the lithium manganese phosphide LiMnP [No. 129] was studied in r2SCAN+rVV10, where its cell volume per atom equals 13.9 Å^3/atom.
Within r2SCAN meta-GGA, Re2B3 [P63/mmc] is found to have a cell volume per atom of 9.7 Å^3/atom.
Within r2SCAN meta-GGA, the titanium oxide Ti2O [No. 164] is found to have a cell volume per atom of 12.1 Å^3/atom.
the lithium scandium zirconium sulfide Li5Sc2Zr3S10 [No. 156] was studied in r2SCAN meta-GGA, where its cell volume per atom equals 18.2 Å^3/atom.
the copper iron fluoride CuFeF5 [No. 12] was studied in r2SCAN+U, where its cell volume per atom equals 12.8 Å^3/atom.
the vanadium cobalt boride VCoB8 [No. 18] was studied in DFT (PBE), where its cell volume per atom equals 7.5 Å^3/atom.
Within r2SCAN+U, Mg2MoO4 [Cmmm] is found to have a cell volume per atom of 11.3 Å^3/atom.
Within r2SCAN+rVV10, the cesium magnesium palladium fluoride CsMgPdF5 [No. 74] is found to have a cell volume per atom of 15.7 Å^3/atom.